Simulation summary

Task: estimate the r2SCAN+rVV10 result for In2ZrBr3Cl3 (R3).
Answer: ρ_calc 4.14 g cm⁻³ and crystal binding energy relative to isolated atoms 3.65 eV/atom

Q: What does r2SCAN+rVV10 give for NdOBr (R-3m)?
A: The E_f is -3.14 eV/atom.

Task: estimate the r2SCAN result for Li2GeWO6 (R3).
Answer: volume per atom 9.4 Å³ per atom

Task: estimate the r2SCAN result for BaSn4Te5 (I4/mmm).
Answer: volume per atom 35.1 Å³ per atom

Task: estimate the r2SCAN result for NaIr2Si2 (I4/mmm).
Answer: logarithmic average phonon frequency ω_log in r2SCAN 17.3 meV, intrinsic London penetration depth calculated with r²SCAN 56 nm, intrinsic coherence length ξ0 from r²SCAN 841 nm and electron–phonon coupling constant times mean square phonon energy in r2SCAN 334 meV²

Q: What does r2SCAN give for SbOCl (C2/m)?
A: The ρ_calc is 4.18 g cm⁻³, the energy above the convex hull of competing phases is 9 meV per atom and the crystal binding energy relative to isolated atoms is 3.51 eV/atom.
In the lab, SbOCl (P21/c) shows a density of 4.31 g/cm³.

Task: estimate the HSE06 result for KNa2AgO2 (Pnnm).
Answer: calculated smallest direct band-gap energy Eg,dir 3.25 eV

Task: estimate the PBEsol, Reuss's bound at 300 K result for GdMn2B6 (Immm).
Answer: Reuss-averaged bulk modulus at room temperature (PBEsol) 227.6 GPa

Q: What does r2SCAN+rVV10 give for beta-CuAlCl4?
A: The ρ_calc is 2.74 g cm⁻³, the energy above the convex hull of competing phases is 9 meV per atom and the crystal binding energy relative to isolated atoms is 3.63 eV/atom.

Task: estimate the r2SCAN result for K2PdBr4 (P4/mmm).
Answer: magnetic moment per atom 0.00 μB/atom

Q: What does r2SCAN+rVV10 give for NaZn2GaTe4 (I-42m)?
A: The E_f is -0.56 eV/atom.

Q: What does self-consistent phonons (a learned potential corrected by r2SCAN, on DFT's structure as the potential relaxed it when warm) give for Cu2In3Si6As9 (P1) (temperature: 300)?
A: The minimum static SCPH frequency in the supercell at room temperature with a machine-learned potential corrected to r2SCAN is 37 cm^-1, the static frequency of the softest cell-doubling mode at room temperature (SCPH, r2SCAN-corrected potential) is 38 cm^-1, the static SCPH frequency of the lowest zone-center optical mode at room temperature using an r2SCAN-corrected MLIP is 56 cm^-1, the lowest optical ω_static(Γ), if polar (SCPH, 300 K, r2SCAN-corrected MLP) is 56 cm^-1, the anharmonicity measure σ at room temperature from SCPH with an r2SCAN-corrected potential is 0.19 and the V(300 K) from SCPH with an ML potential corrected to r²SCAN is 22.78 Å³ per atom.

Q: What does r2SCAN give for AuPbBi (F-43m)?
A: The shear modulus μ is 12.3 GPa and the E is 34.5 GPa.

Task: estimate the HSE06 result for Cs3InF6 (P21/c).
Answer: calculated band gap 7.42 eV

Task: estimate the r2SCAN+rVV10 result for Li3NbO4 (P21/m).
Answer: magnetic moment per atom 0.00 μB/atom

Task: estimate the r2SCAN result for SrCaGaSbO6 (R3).
Answer: E_f -2.46 eV/atom